Formula  Space group  Method  Static dielectric constant
Cu2MnTiS4  I-42m  r2SCAN and HSE06  10.7
Ba2Y(CO3)2F3  Pbcn  r²SCAN  8.7